First-principles data

Within r2SCAN+rVV10, the reaction CH3* → CH3(g) (desorption of a radical) at a surface Ga atom on otherwise clean GaAs(110) (a neighbouring As bears nothing, 1.35 nm² cell) is found to have a length of the Ga-C bond before it breaks of 1.96 Å.